DFT results

formula, system, theory, remark, result
"attack of HF2⁻, accompanied by NH4⁺, that cleaves the Si–N bond of Si(CH2SiH3)(OH)2-NHSiH3 (a molecular model of SiCN) in water", "1 M pre-complexed etchant, +3 explicit H2O, associative route", LC-ωPBE-D3(BJ)/SMD//B3LYP-D4, this method missed its lab check; ωB97M-V's Si-N barriers are far below those from measured etch rates, Δ‡G at 25 °C (greatest increase from the reactants or any preceding local minimum) 60.5 kJ/mol; decadic logarithm of the Eyring–Polanyi rate per bond in s⁻¹ at 25 °C with the pre-formed etchant complex at 1 mol dm⁻³ 2.2
adsorbate-free Ru(0001), "one impact of a neutral 5 eV H atom, at normal incidence, lateral offsets 0.77 Å from Ru at the top and 1.30 Å from Ru 2.0 Å down from the top, surface at 0 K, at F_max on the projectile", r2SCAN molecular dynamics, "one trajectory, not a mean; leaves out the loss to the electrons, which may be larger", force acting on the projectile 24.9 eV/Å; projectile–Ru nearest-neighbor distance 1.11 Å; depth of the incident particle beneath the highest host atom (negative when above) -0.75 Å; projectile kinetic energy 2.93 eV